| compound | symmetry | functional | result |
|---|---|---|---|
| Lu2Mg2BeHfTi2O12 | I41/acd | r2SCAN | shear elastic modulus 77 GPa; Young's modulus E 201 GPa |
| CaBi3O7 | Pnma | r2SCAN | crystallographic density Dx 7.60 g/cc; decomposition energy ΔEd (compound minus competing phases) 112 meV/atom; cohesion energy 4.04 eV/atom; total DOS at the Fermi energy 0.26 per eV per atom |